{"compound": "SrNi₂Si₂N", "space_group": "I4/mmm, #139", "method": "HSE06", "DOS near EF (about ±0.2 eV) [states/eV per atom]": 0.239}
{"compound": "BaPtZn₃(100) surface", "space_group": "I4mm, #107", "system": "6.6 Å film", "method": "GGA-PBEsol", "DOS near EF (about ±0.2 eV) [states/eV per atom]": 0.418}
{"compound": "Ag₂CrO₂", "space_group": "P-3m1, #164", "method": "MS-B86bl", "DOS near EF (about ±0.2 eV) [states/eV per atom]": 0.353, "spin polarization near the Fermi level [%]": 84.51, "max. atomic spin moment ms [μ_B]": 2.695}
{"compound": "Ti₇Rh", "space_group": "Immm, #71", "method": "GGA-PBEsol", "DOS near EF (about ±0.2 eV) [states/eV per atom]": 1.400}
{"compound": "Hf₃Zn₂In(110) surface", "space_group": "P4/mmm, #123", "system": "8.5 Å film", "method": "r2SCAN+rVV10", "DOS near EF (about ±0.2 eV) [states/eV per atom]": 0.854}
{"compound": "La3Pd2CuAl3", "space_group": "P-62m", "system": "(10-10) surface, 18.8 Å film", "method": "r²SCAN", "DOS near EF (about ±0.2 eV) [states/eV per atom]": 0.625}
{"compound": "Co4ZnGa3", "space_group": "R-3m", "system": "(11-20) surface, 6.0 Å film", "method": "HISS", "remark": "doubtful: the cells may be in different spin or electronic states, so their differences needn't come from the stated change", "DOS near EF (about ±0.2 eV) [states/eV per atom]": 0.219}
{"compound": "CrNi₅(10-10) surface", "space_group": "P-62m, #189", "system": "11.0 Å film", "method": "HISS", "DOS near EF (about ±0.2 eV) [states/eV per atom]": 0.128, "spin polarization near the Fermi level [%]": 2.49, "max. atomic spin moment ms [μ_B]": 3.467}
{"compound": "Y₂Pt₃Cu(10-10) surface", "space_group": "P6₃/mmc, #194", "system": "14.1 Å film", "method": "optB88-vdW", "DOS near EF (about ±0.2 eV) [states/eV per atom]": 0.560}
{"compound": "TiIrAu", "space_group": "C2/m", "method": "optB88-vdW", "DOS near EF (about ±0.2 eV) [states/eV per atom]": 0.643}
{"compound": "Ag₅Cu₄(10-10) surface", "space_group": "P-3m1, #164", "system": "9.6 Å film", "method": "r2SCAN+SOC", "DOS near EF (about ±0.2 eV) [states/eV per atom]": 0.267}
{"compound": "BaZn₂Si₂(100) surface", "space_group": "I4/mmm, #139", "system": "4.4 Å film", "method": "r2SCAN+SOC", "DOS near EF (about ±0.2 eV) [states/eV per atom]": 0.345}
{"compound": "V₅Mo₄Rh(110) surface", "space_group": "P4/mmm, #123", "system": "8.6 Å film", "method": "r²SCAN", "DOS near EF (about ±0.2 eV) [states/eV per atom]": 0.923}
{"compound": "Ti₂NbRh₃(110) surface", "space_group": "P4/mmm, #123", "system": "8.2 Å film", "method": "optB88-vdW", "DOS near EF (about ±0.2 eV) [states/eV per atom]": 0.909}
{"compound": "Y₂IrNi", "space_group": "P2₁/m, #11", "method": "TM", "DOS near EF (about ±0.2 eV) [states/eV per atom]": 0.617}
{"compound": "Sr₄ZnIn(110) surface", "space_group": "P4/mmm, #123", "system": "11.2 Å film", "method": "r2SCAN+SOC", "DOS near EF (about ±0.2 eV) [states/eV per atom]": 0.769}
{"compound": "Sc4CNO2", "space_group": "I4/mmm", "system": "(100) surface, 4.5 Å film", "method": "r²SCAN", "remark": "doubtful", "DOS near EF (about ±0.2 eV) [states/eV per atom]": 0.382}
{"compound": "CoCrP₂(001) surface", "space_group": "P2₁/m, #11", "system": "17.3 Å film", "method": "LDA", "DOS near EF (about ±0.2 eV) [states/eV per atom]": 0.781}
{"compound": "Al₂B₃As₃Sb₂(010) surface", "space_group": "Imm2, #44", "system": "3.7 Å film", "method": "HSE06", "remark": "doubtful: the cells may differ in a second way, such as a distortion that only some of them made, so their differences needn't come from the stated change", "DOS near EF (about ±0.2 eV) [states/eV per atom]": 0.247}
{"compound": "CuGaGe", "space_group": "F-43m", "system": "(110) surface, 10.2 Å film", "method": "PBEsol+D3", "DOS near EF (about ±0.2 eV) [states/eV per atom]": 0.413}
{"compound": "VRuIrGa", "space_group": "F-43m", "system": "(110) surface, 6.4 Å film", "method": "GGA-PBEsol", "DOS near EF (about ±0.2 eV) [states/eV per atom]": 0.612, "max. atomic spin moment ms [μ_B]": 0.000}
{"compound": "CsRh2As2", "space_group": "I4/mmm", "system": "(101) surface, 7.7 Å film", "method": "r²SCAN", "DOS near EF (about ±0.2 eV) [states/eV per atom]": 0.700}
{"compound": "Ir2ZnGa", "space_group": "P4/mmm", "system": "(110) surface, 8.5 Å film", "method": "GGA-PBEsol", "DOS near EF (about ±0.2 eV) [states/eV per atom]": 0.620}
{"compound": "Sr4Mg3Ag", "space_group": "P4/mmm", "system": "(110) surface, 11.4 Å film", "method": "HSE06", "remark": "doubtful", "DOS near EF (about ±0.2 eV) [states/eV per atom]": 0.810}